Simulation summary

At the r²SCAN, for its lowest face level, Sc<sub>2</sub>CuAl<sub>3</sub> (space group R-3m) shows a γ<sub>s</sub> of 1.52 J m-2 and a Φ of 3.88 eV.
According to r²SCAN, for its lowest face, TiTa3C4 (space group Pm-3m) has a γ<sub>s</sub> of 1.69 J m-2 and a Φ of 3.62 eV.